DFT results

crystal, space group, method, mean atomic volume [Å³ per atom]
GaAl2BSb4, P3m1, r²SCAN-L, 26